Task: estimate the HSE06@PBE result for LiBSiO4 in I-4 (on the lattice of LiBGeO4).
Answer: calculated band gap 7.93 eV